DFT results

| Compound | Symmetry | System | Method | Cell length a [Å] | c-axis length [Å] | Calculated density [g/cm3] | Mean NN distance [Å] | Minimum distance from Se to its nearest neighbors [Å] | Longest Se–X distance (X = first-shell neighbor) [Å] |
|---|---|---|---|---|---|---|---|---|---|
| Ti2ZrSe5Te | P3m1 | +1.5% isotropic strain within the (0001) plane | r2SCAN+rVV10 | 3.729 | 18.52 | 5.281 | 2.636 | 2.546 | 2.683 |